Simulation summary

Na3As-type trilithium phosphide, +3% biaxial strain in the (0001) plane, other dimensions held
functional: PBEsol
mean nearest-neighbour (NN) spacing: 2.513 Å
minimum distance from P to its nearest neighbors: 2.513 Å
longest center-to-vertex distance in the P coordination polyhedron: 2.816 Å

Cd3Al in P-6m2, on the lattice of In3Al
functional: PBE
mean nearest-neighbour (NN) spacing: 3.212 Å
Cd-site bond length averaged over the 12 nearest neighbours: 3.282 Å

zircon-type cerium(III) vanadate, +1.6% biaxial strain in the (100) plane, other dimensions held
functional: PBE
mean nearest-neighbour (NN) spacing: 1.855 Å
minimum distance from Ce to its nearest neighbors: 2.413 Å
longest center-to-vertex distance in the Ce coordination polyhedron: 2.556 Å

hexagonal antiperovskite NaBa3N, +3% shear strain between [0001] and [1-100]
functional: r2SCAN
mean nearest-neighbour (NN) spacing: 3.029 Å

ZnGeO2 in Cmc2_1, on the lattice of SnGeO2
functional: rev-vdW-DF2
mean nearest-neighbour (NN) spacing: 1.920 Å
Zn-site bond length averaged over the 4 nearest neighbours: 2.183 Å

Sn2SbNbO6 in Amm2, on the lattice of Pb2SbNbO6
functional: PBEsol
mean nearest-neighbour (NN) spacing: 2.021 Å
Sn-site bond length averaged over the 5 nearest neighbours: 2.465 Å

NiTe in P63/mmc, on the lattice of CrTe
functional: PBE
mean nearest-neighbour (NN) spacing: 2.859 Å
Ni-site bond length averaged over the 8 nearest neighbours: 2.932 Å

ZrNbO4 in P4/mmm, +1.12% shear strain between [110] and [001]
functional: PBEsol
mean nearest-neighbour (NN) spacing: 2.152 Å
minimum distance from O to its nearest neighbors: 2.147 Å
longest center-to-vertex distance in the O coordination polyhedron: 2.543 Å

Sn2GeTe3 in P-3m1, +2.4% shear strain between [1-100] and [0001]
functional: PBEsol
mean nearest-neighbour (NN) spacing: 3.018 Å
minimum distance from Ge to its nearest neighbors: 2.948 Å
longest center-to-vertex distance in the Ge coordination polyhedron: 2.992 Å

CoNi2Pd in P3m1, on the lattice of CoNi2Cu
functional: PBEsol
mean nearest-neighbour (NN) spacing: 2.398 Å
Pd-site bond length averaged over the 12 nearest neighbours: 2.515 Å

WNi in P4/mmm, -3.6% biaxial strain in the (001) plane, other dimensions held
functional: PBEsol
mean nearest-neighbour (NN) spacing: 2.556 Å
minimum distance from W to its nearest neighbors: 2.556 Å
longest center-to-vertex distance in the W coordination polyhedron: 2.582 Å

CdHgZnS3 in Imm2, on the lattice of CdHgZnSe3
functional: PBEsol
mean nearest-neighbour (NN) spacing: 2.550 Å
S-site bond length averaged over the 4 nearest neighbours: 2.582 Å

SnPbSi2Ge4 in I-4, +2% biaxial strain in the (001) plane, other dimensions held
functional: r2SCAN
mean nearest-neighbour (NN) spacing: 2.510 Å
minimum distance from Si to its nearest neighbors: 2.440 Å
longest center-to-vertex distance in the Si coordination polyhedron: 2.450 Å

VRu5Co4 in P4/mmm, on the lattice of VFe5Co4
functional: PBEsol
mean nearest-neighbour (NN) spacing: 2.415 Å
first-shell ⟨d⟩ at the Ru site: 2.519 Å

titanium(IV) oxide in Pa-3, on the lattice of SnO2
functional: PBE
mean nearest-neighbour (NN) spacing: 2.111 Å
Ti-site bond length averaged over the 6 nearest neighbours: 2.111 Å

Pb2Ga2Te5 in P-3m1, -3% biaxial strain in the (11-20) plane, other dimensions held
functional: rev-vdW-DF2
mean nearest-neighbour (NN) spacing: 2.930 Å
minimum distance from Te to its nearest neighbors: 2.794 Å
longest center-to-vertex distance in the Te coordination polyhedron: 3.167 Å

YN in Fm-3m, on the lattice of ScN
functional: PBEsol
mean nearest-neighbour (NN) spacing: 2.236 Å
Y-site bond length averaged over the 6 nearest neighbours: 2.236 Å

Au7Pd3Sn2Bi3 in P3m1, on the lattice of Au7In3Sn2Bi3
functional: PBE
mean nearest-neighbour (NN) spacing: 2.841 Å
first-shell ⟨d⟩ at the Pd site: 2.932 Å

Hg4Te2SeS in Cm, on the lattice of In4Te2SeS
functional: PBEsol
mean nearest-neighbour (NN) spacing: 2.509 Å
first-shell ⟨d⟩ at the Hg site: 3.441 Å

ordered ZrS1.5Se0.5, nanosheet
functional: r2SCAN
mean nearest-neighbour (NN) spacing: 2.586 Å
geometric thickness (center to center of the outermost atoms): 3.036 Å
cell length a: 3.721 Å
cell length b: 6.443 Å
Zr-site bond length averaged over the 6 nearest neighbours: 2.602 Å

BaMn2Bi2 in I4/mmm, on the lattice of BaMn2Sb2
functional: PBEsol
mean nearest-neighbour (NN) spacing: 2.854 Å
Bi-site bond length averaged over the 4 nearest neighbours: 2.684 Å

PrLuAgZn in P4mm, on the lattice of PrScAgZn
functional: PBEsol
mean nearest-neighbour (NN) spacing: 2.941 Å
Lu-site bond length averaged over the 8 nearest neighbours: 2.908 Å

CoPtCu6 in P-6m2, +1.5% biaxial strain in the (0001) plane, other dimensions held
functional: PBE
mean nearest-neighbour (NN) spacing: 2.601 Å
minimum distance from Pt to its nearest neighbors: 2.631 Å
longest center-to-vertex distance in the Pt coordination polyhedron: 2.646 Å

ilmenite-type manganese metastannate, -2.25% biaxial strain in the (0001) plane, other dimensions held
functional: r2SCAN
mean nearest-neighbour (NN) spacing: 2.032 Å
minimum distance from Mn to its nearest neighbors: 2.080 Å
longest center-to-vertex distance in the Mn coordination polyhedron: 2.274 Å

TiSi2O6 in C222, +1.5% shear strain between [001] and [100]
functional: PBE
mean nearest-neighbour (NN) spacing: 1.658 Å
minimum distance from Ti to its nearest neighbors: 1.814 Å
longest center-to-vertex distance in the Ti coordination polyhedron: 1.818 Å

Bi2Sb2Se3Te3 in Pm, +3% shear strain between [100] and [010]
functional: PBE+D3(BJ)
mean nearest-neighbour (NN) spacing: 2.938 Å
minimum distance from Te to its nearest neighbors: 2.967 Å
longest center-to-vertex distance in the Te coordination polyhedron: 3.226 Å

ThNi2P2 in P4/nmm, +2.25% biaxial strain in the (100) plane, other dimensions held
functional: r2SCAN
mean nearest-neighbour (NN) spacing: 2.472 Å
minimum distance from P to its nearest neighbors: 2.291 Å
longest center-to-vertex distance in the P coordination polyhedron: 2.410 Å

Zr2Fe3Ge in P6_3/mmc, -3.6% biaxial strain in the (0001) plane, other dimensions held
functional: LDA
mean nearest-neighbour (NN) spacing: 2.472 Å
minimum distance from Ge to its nearest neighbors: 2.430 Å
longest center-to-vertex distance in the Ge coordination polyhedron: 2.430 Å

lanthanum lutetium oxide in P3m1
functional: PBE
remark: doubtful
mean nearest-neighbour (NN) spacing: 2.279 Å

Mo2S3Se, sheet
functional: PBEsol
mean nearest-neighbour (NN) spacing: 2.409 Å
geometric thickness (center to center of the outermost atoms): 3.272 Å
cell length a: 3.171 Å
cell length b: 5.488 Å
Mo-site bond length averaged over the 6 nearest neighbours: 2.422 Å

NbVO4 in I41md, -4.5% uniaxial strain along [001], other dimensions held
functional: PBEsol
mean nearest-neighbour (NN) spacing: 1.931 Å
minimum distance from V to its nearest neighbors: 1.921 Å
longest center-to-vertex distance in the V coordination polyhedron: 1.942 Å

SrHfMo2P6 in Pma2, +1.5% biaxial strain in the (001) plane, other dimensions held
functional: PBEsol
mean nearest-neighbour (NN) spacing: 2.501 Å
minimum distance from Sr to its nearest neighbors: 3.000 Å
longest center-to-vertex distance in the Sr coordination polyhedron: 3.344 Å